Simulation summary

PBEsol on HSE06 geometries run on c-boron nitride, Si–C defect pair (SiB–CB), charge +1, spin 1/2, about Cs symmetry, nucleus: B with 4 N at 1.55 to 1.61 Å, 2.58 Å from the atom with the most spin, mean of 2 alike (remark: this charge is never the stable one) finished: ¹¹B Fermi contact term A_iso = 3.60 MHz, A_dip(¹¹B) (A∥ = A_iso + 2A_dip) = 1.13 MHz, C_Q(¹¹B) = 0.53 MHz, integrated spin magnetization in the atom's Voronoi volume = 0.010 electrons